Calculated properties

- low-density non-crystalline InGaZnO4 (mass density 5.53 g/cm³), In atom (bonded to 5 O and 1 H; to 5 O without the defect; 2.30 Å from the defect) at interstitial H (charge -1; as H on metal; nearest metals In at 1.8 Å, In at 2.3 Å, Ga at 3.2 Å, Zn at 3.5 Å and Ga at 3.5 Å): LAK on r2SCAN geometries (remark: such values missed their lab check, which had only other elements; a learned potential made the glass; usually not the lowest form at this charge) ¹¹⁵In C_Q 254 MHz